Si0.5Ge0.5(100)-(2×1), with one H on each dimer atom versus amorphous SiO2 with 4.1 OH per nm², initial uptake of tricarbonyl(trimethylenemethane)ruthenium after the inhibitor (dimethylamino)trimethylsilane (100 Pa; a layer with a one-molecule gap in each cell wherever it stays), p_precursor = 10 Pa
functional: transition-state theory on r²SCAN+rVV10 (no better than guessing on published processes)
remark: this method missed its lab check on sticking probabilities; first steps on ideal surfaces, not a film's selectivity; one patch of a glass that a learned potential made; the limits are for a further step that takes 1 s or no time; the reference surface relaxed to a lower form; the slab has a lower form; this approach missed its lab check on selectivity; uptake on H-terminated SiGe is rough; uptake on SiO2 is rough
lower limit of [log10 R_uptake(H-terminated SiGe) − log10 R_uptake(SiO2)] at 250 °C: 0.5
upper limit at 250 °C of the common logarithm of the rate of uptake on SiGe with H termination normalised to that on SiO2: 2.3